Simulation summary

[r2SCAN] Sn2Si3Ge2C (Pm): theoretical energy band gap = 0.0 eV
[DD-RSH-CAM] Mg3Nb6O11 (P-3m1), Cu_Mg defect (4-fold site), 1 in 6 (remark: doubtful): theoretical largest Eg near the Fermi energy = 1.097 eV, total magnetic moment per cell = 0.500 Bohr magnetons, maximum local spin moment = 0.045 Bohr magnetons
[r2SCAN+SOC] ordered Sc2CS0.5Se0.5 (P-6m2), N_C defect, 1 in 8: near-Fermi-level density of states (DOS, window half-width ≈ 0.4 eV) = 0.155 states/eV per atom
[r2SCAN] SrAs (Immm), (100) facet, 6.9 Å film: E_vac − E_VBM = 3.0 eV
[v2-sregTM] Pu2Ni2In (P4/mbm), (100) surface, 14.2 Å film (remark: not the ground state): vacuum work function = 3.1 eV
[r2SCAN] ordered Mg0.25Hg0.75Se0.5Te0.5 (Pmm2), Al_Hg defect (next to 2 Se and 2 Te), 1 in 12: substitutional energy = -0.7 eV
[MACE-MPA-0 (machine-learned potential)] Ca4Mg2Co3Rh (C2): E_f = 0.0 eV atom⁻¹
[WC] CaAg5F8 (I-4), Cu_Ag defect (4-fold site), 1 in 10: near-Fermi-level density of states (DOS, window half-width ≈ 0.4 eV) = 0.294 states/eV per atom